We ran r2SCAN+rVV10 shifted to the HSE06 gap on C16H8F6O6S2 in P-1 and found that its long-wavelength refractive index is 1.81, its high-frequency dielectric constant is 3.27, its n(589 nm) is 1.93, its zero-frequency electronic birefringence Δn(0) is 0.514, its birefringence at 589 nm is 0.667 and its optical absorption edge at 1 μm⁻¹ (direct transitions only) is 2.54 eV.
When Hf3NiAl2N in Fd-3m is calculated with r2SCAN, the shear modulus G is 128 GPa, the modulus of elasticity is 308 GPa, the Poisson's ratio σ is 0.21, the mass density is 10.5 g cm⁻³, the incompressibility K is 175 GPa and the elastic anisotropy (universal index) is 0.00.
We ran r2SCAN on Zr3FeZn2 in P4/mmm and found that its partial DOS of Zr 4d states at EF per eV and Zr atom is 0.74, its partial DOS of Fe 3d states at EF per eV and Fe atom is 0.54 and its partial DOS of Zn 3d states at EF per eV and Zn atom is 0.012.
We ran r2SCAN on MgZrTi2 in P4mm and found that its magnitude of CQ(Zr) is 28.5 MHz and its highest nuclear quadrupole resonance frequency of zirconium is 8.54 MHz.